First-principles data

formula  system  method  remark  +2/0 transition level depth below the conduction band edge, from the global-minimum site of each charge state [eV]
amorphous InGaZnO4 with an O vacancy  sample #5, 168 atoms  HSE06 (relaxed in HSE06)  a learned potential made the glass; not checked against measurements; the RPA puts such levels lower in energy; corrected for the glass's own relaxation  -0.13